Formula	Functional	Shortest Si(adsorbate)–Si(surface) bond length [angstrom]	Shortest Si–Ti bond length between adsorbate and surface [angstrom]	Si–H bond length in the adsorbate [angstrom]	Si–C bond length in the adsorbate [angstrom]	Longest carbon-carbon bond length in the adsorbate [angstrom]
cyclo[CH(SiH)CHCHCHCH]/C54-TiSi2(111), Si-terminated	rev-vdW-DF2	2.48	2.51	1.51	1.99	1.48